According to rev-vdW-DF2, the band of the Si-O stretch of OH bonded to Hf and Si (one mode per cell) at the reacting site before the step O-HfCl3* + MeOH → O-HfCl2(OMe)* + HCl (earlier: HfCl4 binds at O-H and loses Cl as HCl) on Q³ α-cristobalite SiO₂(101) surface (4.9 SiOH nm⁻²) (in-plane cell area of 1.6 nm²) (remark: not checked against measurements; less sure, as it couples to atoms that were held) has an infrared intensity (per cell, field normal to the surface) of 47 km/mol.